| compound | method | result | measured |
|---|---|---|---|
| Mn5Si3-type Zr₅Si₃ | r2SCAN | ρ 5.81 g/cm3; energy above the lowest-energy combination of other phases 22 meV per atom; cohesive energy Ec 6.17 eV atom⁻¹; electronic DOS g(EF) 0.37 per eV per atom | density 5.99 g/cm³ |
| vertical MoₓW₁₋ₓS₂ (x = 0.5)/ZrSeS heterostructure of monolayers | r2SCAN+rVV10 with HSE06 band edges | conduction band offset ΔEc (positive if lower in ZrSeS) 0.828 eV | - |